First-principles data

| Formula | Space group | Functional | Result |
|---|---|---|---|
| Pb$_2$Zn$_3$P$_2$O$_{14}$Te$_2$ | P2$_1$/c, No. 14 | r2SCAN meta-GGA | number of electrons in occupied 6s states per Pb atom 1.9; occupied Pb 6s band centre relative to the VBM -5.17 eV; number of electrons in occupied 6p states per Pb atom 0.8; occupied Pb 6p band centre relative to the VBM -3.51 eV; number of electrons in occupied 3d states per Zn atom 9.9; occupied Zn 3d band centre relative to the VBM -4.36 eV |
| Cd$_2$CaRb$_2$Te$_4$ | C2/m, No. 12 | r²SCAN+rVV10 | number of electrons in occupied 5p states per Te atom 5.2; occupied Te 5p band centre relative to the VBM -1.69 eV |
| V$_2$PuHgO$_8$ | C2/m, No. 12 | r²SCAN+U | number of electrons in occupied 3d states per V atom 2.9; occupied V 3d band centre relative to the VBM -3.59 eV; number of electrons in occupied 2p states per O atom 4.8; occupied O 2p band centre relative to the VBM -2.63 eV |
| Bi$_4$AuPt | P2$_1$/c, No. 14 | r²SCAN+rVV10 | number of electrons in occupied 5d states per Pt atom 9.0; DOS-weighted average of E − E$_F$ over occupied Pt 5d states -3.57 eV; number of electrons in occupied 5d states per Au atom 9.6; DOS-weighted average of E − E$_F$ over occupied Au 5d states -5.11 eV; number of electrons in occupied 6s states per Bi atom 1.9; DOS-weighted average of E − E$_F$ over occupied Bi 6s states -11.04 eV |
| Mn$_4$VZr | R3m, No. 160 | r2SCAN meta-GGA | number of electrons in occupied 4d states per Zr atom 3.3; DOS-weighted average of E − E$_F$ over occupied Zr 4d states -2.14 eV; number of electrons in occupied 3d states per V atom 3.8; DOS-weighted average of E − E$_F$ over occupied V 3d states -1.70 eV; number of electrons in occupied 3d states per Mn atom 5.7; DOS-weighted average of E − E$_F$ over occupied Mn 3d states -2.89 eV |
| GaW$_5$Ta$_6$ | Immm, No. 71 | r2SCAN meta-GGA | number of electrons in occupied 5d states per Ta atom 4.0; DOS-weighted average of E − E$_F$ over occupied Ta 5d states -2.25 eV; number of electrons in occupied 5d states per W atom 5.0; DOS-weighted average of E − E$_F$ over occupied W 5d states -2.10 eV; number of electrons in occupied 4s states per Ga atom 1.1; DOS-weighted average of E − E$_F$ over occupied Ga 4s states -7.41 eV |
| PtPdMg$_6$ | R$\bar{3}$m, No. 166 | r2SCAN meta-GGA | number of electrons in occupied 4d states per Pd atom 9.7; DOS-weighted average of E − E$_F$ over occupied Pd 4d states -3.18 eV; number of electrons in occupied 5d states per Pt atom 9.5; DOS-weighted average of E − E$_F$ over occupied Pt 5d states -3.32 eV |
| SrAu4Ge3 | P4/mmm | r2SCAN meta-GGA | number of electrons in occupied 5d states per Au atom 9.7; DOS-weighted average of E − E$_F$ over occupied Au 5d states -4.84 eV; number of electrons in occupied 4s states per Ge atom 1.6; DOS-weighted average of E − E$_F$ over occupied Ge 4s states -8.78 eV; number of electrons in occupied 4p states per Ge atom 3.1; DOS-weighted average of E − E$_F$ over occupied Ge 4p states -3.63 eV |
| WScBa$_2$O$_6$ | R$\bar{3}$m, No. 166 | r²SCAN+U | number of electrons in occupied 5p states per Ba atom 5.9; occupied Ba 5p band centre relative to the VBM -12.69 eV; number of electrons in occupied 3d states per Sc atom 1.2; occupied Sc 3d band centre relative to the VBM -4.74 eV; number of electrons in occupied 5d states per W atom 3.2; occupied W 5d band centre relative to the VBM -5.42 eV |
| Ca2ScIr4Ge3 | P-4m2 | r2SCAN meta-GGA | number of electrons in occupied 3d states per Sc atom 1.9; DOS-weighted average of E − E$_F$ over occupied Sc 3d states -2.70 eV; number of electrons in occupied 5d states per Ir atom 8.2; DOS-weighted average of E − E$_F$ over occupied Ir 5d states -2.87 eV; number of electrons in occupied 4s states per Ge atom 1.5; DOS-weighted average of E − E$_F$ over occupied Ge 4s states -9.58 eV |
| ZnAu$_4$Ca$_5$ | P4/mmm, No. 123 | r2SCAN meta-GGA | number of electrons in occupied 5d states per Au atom 9.9; DOS-weighted average of E − E$_F$ over occupied Au 5d states -4.72 eV; number of electrons in occupied 3d states per Zn atom 10; DOS-weighted average of E − E$_F$ over occupied Zn 3d states -7.23 eV |
| Rh6SiB2 | Immm | r2SCAN meta-GGA | number of electrons in occupied 4d states per Rh atom 8.2; DOS-weighted average of E − E$_F$ over occupied Rh 4d states -3.15 eV; number of electrons in occupied 3p states per Si atom 2.6; DOS-weighted average of E − E$_F$ over occupied Si 3p states -5.02 eV; number of electrons in occupied 2p states per B atom 2.4; DOS-weighted average of E − E$_F$ over occupied B 2p states -5.41 eV |
| Rb2Li2PuO4 | C2/m | r²SCAN+U | number of electrons in occupied 4p states per Rb atom 5.9; occupied Rb 4p band centre relative to the VBM -11.29 eV; number of electrons in occupied 6d states per Pu atom 1.5; occupied Pu 6d band centre relative to the VBM -3.16 eV; number of electrons in occupied 5f states per Pu atom 4.9; occupied Pu 5f band centre relative to the VBM -1.05 eV |
| CdNaGe | Imm2, No. 44 | r2SCAN meta-GGA | number of electrons in occupied 4d states per Cd atom 10; DOS-weighted average of E − E$_F$ over occupied Cd 4d states -9.50 eV; number of electrons in occupied 4s states per Ge atom 1.7; DOS-weighted average of E − E$_F$ over occupied Ge 4s states -8.55 eV; number of electrons in occupied 4p states per Ge atom 3.6; DOS-weighted average of E − E$_F$ over occupied Ge 4p states -2.63 eV |
| Sn$_4$Cu$_4$Sr$_3$ | I$\bar{4}$3m, No. 217 | r2SCAN meta-GGA | number of electrons in occupied 3d states per Cu atom 9.8; DOS-weighted average of E − E$_F$ over occupied Cu 3d states -3.27 eV; number of electrons in occupied 5s states per Sn atom 1.7; DOS-weighted average of E − E$_F$ over occupied Sn 5s states -7.50 eV; number of electrons in occupied 5p states per Sn atom 3.6; DOS-weighted average of E − E$_F$ over occupied Sn 5p states -2.34 eV |
| YbCrTeO6 | P-31c | r²SCAN+U | number of electrons in occupied 5d states per Yb atom 1.0; occupied Yb 5d band centre relative to the VBM -3.87 eV; number of electrons in occupied 4f states per Yb atom 13.1; occupied Yb 4f band centre relative to the VBM -1.73 eV; number of electrons in occupied 3d states per Cr atom 4.1; occupied Cr 3d band centre relative to the VBM -2.01 eV |
| Cu$_2$MgY$_2$ | Cmmm, No. 65 | r2SCAN meta-GGA | number of electrons in occupied 4d states per Y atom 2.3; DOS-weighted average of E − E$_F$ over occupied Y 4d states -1.79 eV; number of electrons in occupied 3d states per Cu atom 9.7; DOS-weighted average of E − E$_F$ over occupied Cu 3d states -3.40 eV |
| Mo$_2$Ta | P$\bar{3}$m1, No. 164 | r2SCAN meta-GGA | number of electrons in occupied 5d states per Ta atom 3.9; DOS-weighted average of E − E$_F$ over occupied Ta 5d states -2.31 eV; number of electrons in occupied 4d states per Mo atom 5.2; DOS-weighted average of E − E$_F$ over occupied Mo 4d states -2.36 eV |
| HfTiRuRh | P4mm | r2SCAN meta-GGA | number of electrons in occupied 5d states per Hf atom 2.9; DOS-weighted average of E − E$_F$ over occupied Hf 5d states -3.45 eV; number of electrons in occupied 3d states per Ti atom 2.7; DOS-weighted average of E − E$_F$ over occupied Ti 3d states -2.88 eV; number of electrons in occupied 4d states per Ru atom 7.4; DOS-weighted average of E − E$_F$ over occupied Ru 4d states -3.24 eV |
| Ga$_4$Cu$_4$Ti$_3$ | Immm, No. 71 | r2SCAN meta-GGA | number of electrons in occupied 3d states per Ti atom 2.9; DOS-weighted average of E − E$_F$ over occupied Ti 3d states -1.69 eV; number of electrons in occupied 3d states per Cu atom 9.7; DOS-weighted average of E − E$_F$ over occupied Cu 3d states -3.45 eV; number of electrons in occupied 4s states per Ga atom 1.2; DOS-weighted average of E − E$_F$ over occupied Ga 4s states -7.10 eV |
| Co2PaOsO8 | Cmmm | r²SCAN+U | number of electrons in occupied 3d states per Co atom 7.1; occupied Co 3d band centre relative to the VBM -3.31 eV; number of electrons in occupied 6d states per Pa atom 1.5; occupied Pa 6d band centre relative to the VBM -4.51 eV; number of electrons in occupied 5f states per Pa atom 1.6; occupied Pa 5f band centre relative to the VBM -2.61 eV |
| RbVO2(SO4) | P212121 | r2SCAN meta-GGA | number of electrons in occupied 4p states per Rb atom 6.0; occupied Rb 4p band centre relative to the VBM -7.88 eV; number of electrons in occupied 3d states per V atom 2.9; occupied V 3d band centre relative to the VBM -3.18 eV; number of electrons in occupied 3p states per S atom 1.2; occupied S 3p band centre relative to the VBM -5.91 eV |
| SnIn$_2$La$_2$ | C2/m, No. 12 | r2SCAN meta-GGA | number of electrons in occupied 5d states per La atom 2.1; DOS-weighted average of E − E$_F$ over occupied La 5d states -1.79 eV; number of electrons in occupied 4f states per La atom 0.1; DOS-weighted average of E − E$_F$ over occupied La 4f states -1.28 eV; number of electrons in occupied 5s states per In atom 1.1; DOS-weighted average of E − E$_F$ over occupied In 5s states -5.59 eV |
| In$_3$Pt$_{12}$Rh | P4/mmm, No. 123 | r2SCAN meta-GGA | number of electrons in occupied 4d states per Rh atom 8.1; DOS-weighted average of E − E$_F$ over occupied Rh 4d states -2.78 eV; number of electrons in occupied 5d states per Pt atom 9.0; DOS-weighted average of E − E$_F$ over occupied Pt 5d states -3.28 eV; number of electrons in occupied 5s states per In atom 1.1; DOS-weighted average of E − E$_F$ over occupied In 5s states -6.70 eV |